[PET-OMat-S (machine-learned potential)] TaW₃CN₃ [P3m1]: lowest optical phonon at the zone centre (negative if imaginary) = 68.41 cm⁻¹